According to PBEsol, TaTiCo2 (Pmmm) (Pmmm order) (remark: doubtful) has an electronic DOS in a window of about ±0.4 eV centered on the Fermi energy of 1.133 states/eV per atom, a spin polarization around the Fermi energy of 8.37 % and a largest local spin magnetic moment μ$_{spin}$ of 0.821 Bohr magnetons. At the PBEsol level, Au$_{4}$Ti (Pnma) shows an electronic DOS in a window of about ±0.4 eV centered on the Fermi energy of 0.436 states/eV per atom. According to HSE12s, UPdSb2 (P4/nmm) (+3% biaxial strain in the (001) plane) has an electronic DOS in a window of about ±0.4 eV centered on the Fermi energy of 0.396 states/eV per atom and a largest local spin magnetic moment μ$_{spin}$ of 2.033 Bohr magnetons. According to PBEsol, Ag$_{3}$Mn (P4/mmm) has an electronic DOS in a window of about ±0.4 eV centered on the Fermi energy of 0.584 states/eV per atom and a largest local spin magnetic moment μ$_{spin}$ of 4.021 Bohr magnetons.